Simulation summary

r²SCAN run on low-density a-InGaZnO₄ model with ρ = 5.24 g·cm⁻³, O atom (bonded to 1 In, 1 Ga and 1 Zn at 1.82 to 2.17 Å), defect-free, quenched sample 3 (remark: such values missed their lab check; a learned potential made the glass) finished: ¹⁷O NMR quadrupolar coupling parameter C_Q = 4.27 MHz, asymmetry parameter of the nuclear quadrupole interaction = 0.09